First-principles data

trigonal TaTi2C2N in No. 156 / HSE12+SOC / DOS near E_F (about ±0.2 eV) 0.237 states/eV per atom
PdCuAl2 in Fm-3m / sX-LDA / DOS near E_F (about ±0.2 eV) 0.168 states/eV per atom / average band velocity magnitude at E_F 14.78 10⁵ m/s
cubic Ru7Co in No. 225 / r2SCAN / DOS near E_F (about ±0.2 eV) 1.019 states/eV per atom
tetragonal ordered ZrTiAs0.5Sb0.5 in No. 107 / r2SCAN / DOS near E_F (about ±0.2 eV) 0.559 states/eV per atom
cubic YCu2In in No. 225, lattice parameters set to HfCu2In values / PBEsol / DOS near E_F (about ±0.2 eV) 0.302 states/eV per atom / average band velocity magnitude at E_F 6.931 10⁵ m/s / directionally averaged bare plasma frequency 5.037 eV / ρ_0λ averaged over transport directions 14.06 10⁻¹⁶ Ω m²
Rh3AuAl4 in P4/mmm / MS0 / DOS near E_F (about ±0.2 eV) 0.249 states/eV per atom
tetragonal SrCa2LaNi in No. 123, -2.25% biaxial strain parallel to (100) / r²SCAN+rVV10 / DOS near E_F (about ±0.2 eV) 0.718 states/eV per atom
Pt5InAl4 in P4/mmm / r2SCAN / DOS near E_F (about ±0.2 eV) 0.276 states/eV per atom
orthorhombic ordered Hf1.5Ti0.5CN in No. 25, lattice parameters set to Hf3ZrC2N2 values / PBEsol / DOS near E_F (about ±0.2 eV) 0.237 states/eV per atom
tetragonal AgCu in No. 123 / TPSS / DOS near E_F (about ±0.2 eV) 0.290 states/eV per atom / average band velocity magnitude at E_F 10.04 10⁵ m/s
orthorhombic ZrMoN2 in No. 59, lattice parameters set to ZrTiN2 values / r2SCAN / DOS near E_F (about ±0.2 eV) 0.566 states/eV per atom
trigonal SrMn2Bi2 in No. 164 / WC (remark: not the ground state) / DOS near E_F (about ±0.2 eV) 0.830 states/eV per atom / electron spin polarization in an energy window around E_F -58.68 % / max. atomic spin moment m_s 4.292 μ_B
cubic CaPd7 in No. 225 / HSE06 / DOS near E_F (about ±0.2 eV) 0.989 states/eV per atom
cubic Pt2CuAl in No. 225 / HISS / DOS near E_F (about ±0.2 eV) 0.366 states/eV per atom / average band velocity magnitude at E_F 7.598 10⁵ m/s / relative energy vs. the I4/mmm polymorph 60.98 meV/atom
PbGe4C in P3m1, on the lattice of SnGe4C / r2SCAN / DOS near E_F (about ±0.2 eV) 0.200 states/eV per atom
rhombohedral CaZrP2 in No. 166 / r2SCAN / DOS near E_F (about ±0.2 eV) 0.113 states/eV per atom / directionally averaged bare plasma frequency 2.064 eV / Drude ħω_p (ab-plane component) 2.181 eV / bare c-axis plasma frequency ω_p,c 1.808 eV / ρ_0λ averaged over transport directions 65.86 10⁻¹⁶ Ω m² / bulk resistivity × MFP, basal plane 59.77 10⁻¹⁶ Ω m²
tetragonal LaZrCo2 in No. 123 / r2SCAN / DOS near E_F (about ±0.2 eV) 1.004 states/eV per atom
Ti3Ir2Ga3 in P-62m / LDA+SOC / DOS near E_F (about ±0.2 eV) 0.455 states/eV per atom
InGa4N2As3 in R3m / AM05 / DOS near E_F (about ±0.2 eV) 0.092 states/eV per atom
monoclinic TiTaWMo in No. 6 / HSE06 / DOS near E_F (about ±0.2 eV) 0.751 states/eV per atom / average band velocity magnitude at E_F 4.668 10⁵ m/s
orthorhombic AlBAsSb in No. 25, uniaxially strained by +4.5% along [001] / PBEsol+SOC / DOS near E_F (about ±0.2 eV) 0.131 states/eV per atom
tetragonal Sc4PtIr3 in No. 139 / LDA / DOS near E_F (about ±0.2 eV) 0.384 states/eV per atom
tetragonal Ag2TlBSe4 in No. 82 / LDA / DOS near E_F (about ±0.2 eV) 0.074 states/eV per atom
hexagonal HfTiP in No. 189 / PBEsol / DOS near E_F (about ±0.2 eV) 0.892 states/eV per atom / G_VRH 103.6 GPa / modulus of elasticity (Hill average) 259.3 GPa / elastic stiffness c11 297.9 GPa / elastic stiffness c12 107.5 GPa / elastic stiffness c13 118.1 GPa